Calculated properties

compound; space group; functional; remark; result
AgAu3In4O8; Imm2, orthorhombic; HLE17; doubtful; reciprocal of the direction-averaged inverse hole effective mass 3.568 m_0
Be2Cd3SSe4; I-4m2, tetragonal; r2SCAN; -; reciprocal of the direction-averaged inverse hole effective mass 0.356 m_0
ScInS2; R-3m, rhombohedral; r2SCAN; -; "reciprocal of the direction-averaged inverse hole effective mass 0.292 m_0; Hill shear modulus 29.47 GPa; isotropic Young's modulus in the Voigt–Reuss–Hill (VRH) scheme 74.52 GPa; c11 100.1 GPa; c12 26.79 GPa"
PbCdSe2; Amm2; TASK; doubtful: the gap is so narrow that the bands may be inverted; reciprocal of the direction-averaged inverse hole effective mass 0.179 m_0
MgZn3Se4; P-43m, cubic; PBEsol; -; "reciprocal of the direction-averaged inverse hole effective mass 0.275 m_0; Hill shear modulus 23.85 GPa; isotropic Young's modulus in the Voigt–Reuss–Hill (VRH) scheme 63.25 GPa; c11 80.25 GPa; c12 50.68 GPa"
CsScH2P2O8; P21/c, monoclinic; AM05; doubtful; reciprocal of the direction-averaged inverse hole effective mass 2.792 m_0
Br; Pbcm; r2SCAN+D3(BJ); -; reciprocal of the direction-averaged inverse hole effective mass 2.114 m_0
KAcFeH6; P3m1, trigonal; PBEsol; doubtful; reciprocal of the direction-averaged inverse hole effective mass 8.123 m_0
AlGaTe2; Cm, monoclinic; rVV10; -; "reciprocal of the direction-averaged inverse hole effective mass 0.169 m_0; Hill shear modulus 14.74 GPa; isotropic Young's modulus in the Voigt–Reuss–Hill (VRH) scheme 37.19 GPa; νH 0.261"
CaCu2Te2; P-3m1; v2-sregTM; -; reciprocal of the direction-averaged inverse hole effective mass 0.269 m_0
LaLuH2O2S2; Pm; PBEsol; doubtful; reciprocal of the direction-averaged inverse hole effective mass 0.551 m_0
Mg6SSeTe4; P3m1, trigonal; PBEsol; -; reciprocal of the direction-averaged inverse hole effective mass 0.552 m_0
HgZn3S4; P3m1, trigonal; PBEsol; -; reciprocal of the direction-averaged inverse hole effective mass 0.394 m_0
Zn5In2Se8; I-4m2, tetragonal; PBEsol; -; reciprocal of the direction-averaged inverse hole effective mass 0.273 m_0
C10H18Br2N4Se2Sn; P-1, triclinic; r2SCAN+D3(BJ); doubtful; reciprocal of the direction-averaged inverse hole effective mass 3.167 m_0
carbon diselenide; Pa-3, cubic; r2SCAN+D3(BJ); -; "reciprocal of the direction-averaged inverse hole effective mass 1.225 m_0; Hill shear modulus 3.32 GPa; isotropic Young's modulus in the Voigt–Reuss–Hill (VRH) scheme 8.60 GPa; c11 10.21 GPa; c12 5.37 GPa"